Computed values

When TlIF4 (Immm, no. 71) is calculated with r²SCAN+rVV10, the volume per atom is 18.4 Å³ per atom.
We ran PBEsol on Sc2PtAg (Fm-3m) and found that its volume per atom is 18.1 Å³ per atom.
We ran r2SCAN on CaPa2N4 (Fd-3m, no. 227) and found that its volume per atom is 17.5 Å³ per atom.
We ran r2SCAN on NaTa(BO3)2 (R-3, no. 148) and found that its volume per atom is 10.9 Å³ per atom.